First-principles data

Crystal & Space group & System & Functional & Remark & Result \\
\hline
an adatom of I on free-standing monolayer 2H-MoS2 & - & - & r2SCAN+rVV10 with spin–orbit coupling & such values missed their lab check & ε(+/0) − E$_{v}$ 0.06 eV; donor ionization energy (+/0) 1.67 eV; absolute (+1/0) transition level (vacuum level = 0) -6.06 eV; acceptor ionization energy (0/-) 1.43 eV; E$_{c}$ − ε(0/-) 0.30 eV; absolute (0/-1) transition level (vacuum level = 0) -4.70 eV \\
beta-MoSi2 & P6222 & S on Si's site & DD-RSH-CAM & an unsure finite-size correction; a charge may not be stable; this method missed its lab check & ε(2+/0) − E$_{v}$ 0.08 eV; E$_{c}$ − ε(2+/0) 0.28 eV \\
As substituting for Se in free-standing monolayer 1T-ZrSe$_{2}$ & - & - & rev-vdW-DF2 & a shallow level, mostly set by the cell's size; depends on the cell's size; one charge is never the lowest in HSE06 (negative U); such values missed their lab check & acceptor ionization energy (0/-) 0.18 eV; E$_{c}$ − ε(0/-) 0.28 eV; absolute (0/-1) transition level (vacuum level = 0) -5.58 eV \\
IGZO (InGaZnO$_{4}$) & P2/m & oxygen–indium divacancy ($\mathrm{Va_{O}}$–$\mathrm{Va_{In}}$), in the cation-ordered cell, at the In site with 6 O nearest neighbours (average bond 2.19 Å) and the O site with 3 In and 1 Zn nearest neighbours (average bond 2.12 Å), spin moment 1 μB for charge +2 and 2 μB for charge +1, with the charge-+2 state metastable & DD-r2SCAN & may be a broken-symmetry spin state; one charge is never the lowest (negative U) & ε(2+/+) − E$_{v}$ 0.52 eV; E$_{c}$ − ε(2+/+) 3.56 eV \\
iridium-doped penta-PdSe$_{2}$ monolayer, iridium on the palladium site, free-standing & - & - & r2SCAN+rVV10 with spin–orbit coupling & such values missed their lab check & ε(+/0) − E$_{v}$ -0.35 eV; donor ionization energy (+/0) 1.95 eV; absolute (+1/0) transition level (vacuum level = 0) -5.95 eV; acceptor ionization energy (0/-) 1.05 eV; E$_{c}$ − ε(0/-) 0.56 eV; absolute (0/-1) transition level (vacuum level = 0) -4.56 eV \\
silicon-I & - & tin–vacancy pair ($\mathrm{Va_{Si}}$–$\mathrm{Sn_{Si}}$), overall spin moment 2 μB when the defect charge is 0, 1 μB when it is -1 & HSE06 hybrid DFT & it has rearranged away from the named sites; the spin is unsure & acceptor ionization energy (0/-) 0.69 eV; E$_{c}$ − ε(0/-) 0.45 eV \\
tetragonal perovskite BTO & - & carbon incorporated on the oxygen sublattice ($\mathrm{C_{O}}$), at the 2c position, 2 × Ti at ⟨d⟩ = 1.99 Å & HSE06 hybrid DFT & the perfect host is probably unstable at 0 K; the host's gap is unsure & ε(4+/2-) − E$_{v}$ 2.57 eV; E$_{c}$ − ε(4+/2-) 0.80 eV \\
rutile stannic oxide & - & fluorine incorporated on the oxygen sublattice ($\mathrm{F_{O}}$) & DD-RSH-CAM + a hydrogenic model with r2SCAN's band mass & the host's gap may be too wide; this method missed its lab check & ε(+/0) − E$_{v}$ 4.12 eV; donor ionization energy (+/0) 0.03 eV \\
cubic diamond (carbon) & - & substitutional hafnium impurity ($\mathrm{Hf_{C}}$) & G0W0@r2SCAN + r2SCAN relaxation energies & not converged with the cell's size; spin-orbit coupling matters here, and is left out; less sure for a partly filled d or f shell; the host's gap may be too narrow; not checked against measurements & acceptor ionization energy (0/-) 5.35 eV \\
sphalerite zinc(II) selenide & - & germanium incorporated on the zinc sublattice ($\mathrm{Ge_{Zn}}$) & r2SCAN with HSE06 band edges & the host's gap may be too narrow & ε(2+/+) − E$_{v}$ 0.94 eV; E$_{c}$ − ε(2+/+) 1.48 eV; ε(+/0) − E$_{v}$ 1.27 eV; donor ionization energy (+/0) 1.15 eV \\
zircon-type hafnium orthosilicate & - & indium incorporated on the silicon sublattice ($\mathrm{In_{Si}}$) & r2SCAN with HSE06 band edges & a charge may not be stable; an unsure finite-size correction; the carriers may be the host's own; the host's gap may be too narrow; the carriers probably lie mostly on the host's atoms; this method missed its lab check & ε(3+/2+) − E$_{v}$ 0.27 eV; E$_{c}$ − ε(3+/2+) 6.97 eV \\
2H-WS2 & P63/mmc & interstitial Fe & DD-RSH-CAM & a lower state may be missing; less sure for a partly filled d or f shell; this method missed its lab check & ε(2+/+) − E$_{v}$ 1.15 eV; E$_{c}$ − ε(2+/+) 0.47 eV; ε(+/0) − E$_{v}$ 1.51 eV; donor ionization energy (+/0) 0.11 eV \\
4H-silicon carbide & - & platinum interstitial defect ($\mathrm{Pt_{i}}$), lowest-energy configuration for each charge state & DD-r2SCAN & not checked against measurements & ε(+/0) − E$_{v}$ 1.25 eV; pressure dependence of the (+1/0) level above E$_{V}$, d(E$_{T}$ − E$_{V}$)/dP 4 meV/GPa; linear pressure coefficient of E$_{CBM}$ − ε(+1/0) -1 meV/GPa \\
chlorine-doped penta-PdS$_{2}$ monolayer, chlorine on the sulfur site, free-standing & - & - & r2SCAN+rVV10 & the carrier is lower when delocalised; such values missed their lab check & ε(+/0) − E$_{v}$ -0.60 eV; donor ionization energy (+/0) 2.04 eV; absolute (+1/0) transition level (vacuum level = 0) -6.35 eV \\
m-zirconium dioxide & - & rhenium incorporated on the zirconium sublattice ($\mathrm{Re_{Zr}}$), overall spin moment 2 μB when the defect charge is +1, 3 μB when it is 0 & DD-r2SCAN & - & ε(+/0) − E$_{v}$ 3.22 eV; donor ionization energy (+/0) 2.79 eV \\
α-quartz silicon dioxide & P3$_{2}$21 & hydrogen interstitial defect adjacent to hafnium incorporated on the silicon sublattice ($\mathrm{H_{i}}$–$\mathrm{Hf_{Si}}$), overall spin moment 0 μB when the defect charge is +1, 1 μB when it is 0 & HISS & one charge is never the lowest (negative U); this method missed its lab check & ε(+/0) − E$_{v}$ 6.49 eV; donor ionization energy (+/0) 2.49 eV \\
zinc telluride (ZnTe) & F-43m & boron incorporated on the tellurium sublattice ($\mathrm{B_{Te}}$) & DD-RSH-CAM & spin-orbit coupling matters here, and is left out & ε(-/2-) − E$_{v}$ 1.29 eV; E$_{c}$ − ε(-/2-) 1.52 eV; ε(2-/3-) − E$_{v}$ 2.12 eV; E$_{c}$ − ε(2-/3-) 0.69 eV \\
h-BN & P63/mmc & P on N's site & r2SCAN+rVV10 with HSE06 band edges + a polaron self-interaction correction & may be too deep; the host's gap may be too narrow & ε(+/0) − E$_{v}$ 0.70 eV; donor ionization energy (+/0) 4.81 eV \\
a vacancy of Sn in free-standing monolayer SnSe (puckered) & - & - & dielectric-dependent range-separated hybrid r2SCAN & an unsure charge correction; a charge is only barely stable; such values missed their lab check & ε(2+/0) − E$_{v}$ 0.06 eV; E$_{c}$ − ε(2+/0) 2.13 eV; absolute (+2/0) transition level (vacuum level = 0) -5.02 eV \\
Mg substituting for Sn in free-standing monolayer 1T-SnS$_{2}$ & - & - & HSE06 hybrid DFT & one charge is never the lowest in HSE06 (negative U); such values missed their lab check & acceptor ionization energy (0/-) 2.11 eV; E$_{c}$ − ε(0/-) 0.42 eV; absolute (0/-1) transition level (vacuum level = 0) -5.33 eV; ε(-/2-) − E$_{v}$ 1.56 eV; E$_{c}$ − ε(-/2-) 0.96 eV; absolute (-1/-2) transition level (vacuum level = 0) -5.88 eV \\
substitutional N on the O site in amorphous In-Zn-O (In:Zn = 2:1) & - & site: O, original coordination: 4 In (2.13, 2.17, 2.18, 2.24 Å) & r2SCAN meta-GGA & a learned potential made the glass; not checked against measurements, and a related check on crystals missed; one site in one model; in a larger cell the conduction band may take its electrons & ε(+/-) − E$_{v}$ 0.74 eV \\
beta-Si3N4 & P63/m & Zr on Si's site & G0W0@r2SCAN + r2SCAN relaxation energies & less sure for a partly filled d or f shell; a charge may not be stable; an unsure finite-size correction; the carriers may be the host's own; the host's gap may be too narrow; not converged with the cell's size; not checked against measurements & ε(2-/4-) − E$_{v}$ 6.05 eV \\
ferroelectric LiTaO3 & R3c & interstitial P & HSE06 hybrid DFT & a lower state may be missing; the host's gap is unsure; this method missed its lab check & ε(3+/-) − E$_{v}$ 4.32 eV; E$_{c}$ − ε(3+/-) 1.17 eV; ε(-/3-) − E$_{v}$ 4.71 eV; E$_{c}$ − ε(-/3-) 0.77 eV \\
alpha-Ga2O3 & R-3c & interstitial Ti & G0W0@r2SCAN + r2SCAN relaxation energies & a lower state may be missing; less sure for a partly filled d or f shell; an unsure finite-size correction; a charge may not be stable; the host's gap may be too narrow; not converged with the cell's size; not checked against measurements & ε(3+/2+) − E$_{v}$ 3.99 eV \\
quartz-type germania & - & arsenic incorporated on the germanium sublattice ($\mathrm{As_{Ge}}$) & r2SCAN with HSE06 band edges & the host's gap may be too narrow; this method missed its lab check & ε(+/-) − E$_{v}$ 4.17 eV; E$_{c}$ − ε(+/-) 1.31 eV \\
tellurantimony (antimony(III) telluride) & - & titanium interstitial defect ($\mathrm{Ti_{i}}$) & r2SCAN+rVV10 with HSE06 band edges & an unsure finite-size correction; a lower state may be missing; spin-orbit coupling matters here, and is left out; less sure for a partly filled d or f shell; this method missed its lab check & ε(2+/+) − E$_{v}$ 0.42 eV; E$_{c}$ − ε(2+/+) 0.01 eV \\
zincite (zinc(II) oxide) & - & vacant oxygen site adjacent to copper incorporated on the zinc sublattice ($\mathrm{Va_{O}}$–$\mathrm{Cu_{Zn}}$), lowest-energy configuration for each charge state & DD-r2SCAN & not checked against measurements & ε(2+/+) − E$_{v}$ 2.18 eV; pressure dependence of the (+2/+1) level above E$_{V}$, d(E$_{T}$ − E$_{V}$)/dP -16 meV/GPa; linear pressure coefficient of E$_{CBM}$ − ε(+2/+1) 31 meV/GPa \\
anatase titania & - & boron incorporated on the oxygen sublattice ($\mathrm{B_{O}}$) & HSE06 + a hydrogenic model with r2SCAN's band mass & the host's gap is unsure & ε(+/0) − E$_{v}$ 3.68 eV; donor ionization energy (+/0) 0.00 eV \\
w-aluminum nitride & - & technetium incorporated on the aluminum sublattice ($\mathrm{Tc_{Al}}$), lowest-energy configuration for each charge state & DD-r2SCAN & not checked against measurements & ε(+/0) − E$_{v}$ 3.36 eV; pressure dependence of the (+1/0) level above E$_{V}$, d(E$_{T}$ − E$_{V}$)/dP 4 meV/GPa; linear pressure coefficient of E$_{CBM}$ − ε(+1/0) 40 meV/GPa \\
Al$_{7}$ScN$_{8}$ & Cm & chromium incorporated on the aluminum sublattice ($\mathrm{Cr_{Al}}$), ordered alloy, Wyckoff position 2a, coordinated by 4 N at an average distance of 1.91 Å & r2SCAN with HSE06 band edges & less sure for a partly filled d or f shell; the host's gap may be too narrow; this method missed its lab check & ε(2+/+) − E$_{v}$ 1.01 eV; E$_{c}$ − ε(2+/+) 4.34 eV; ε(+/0) − E$_{v}$ 2.77 eV; donor ionization energy (+/0) 2.58 eV; acceptor ionization energy (0/-) 3.66 eV; E$_{c}$ − ε(0/-) 1.68 eV \\
W-site Si in free-standing WSi$_{2}$N$_{4}$ single layer & - & - & r2SCAN+rVV10 & such values missed their lab check & ε(-/2-) − E$_{v}$ 1.80 eV; E$_{c}$ − ε(-/2-) 0.44 eV; absolute (-1/-2) transition level (vacuum level = 0) -3.42 eV \\
intralayer Sn interstitial in free-standing monolayer 1T-SnSe$_{2}$ & - & - & r2SCAN+rVV10 & a shallow level, mostly set by the cell's size; depends on the cell's size; the same atoms are lower as another defect; such values missed their lab check & ε(2+/+) − E$_{v}$ 0.21 eV; E$_{c}$ − ε(2+/+) 0.90 eV; absolute (+2/+1) transition level (vacuum level = 0) -6.13 eV \\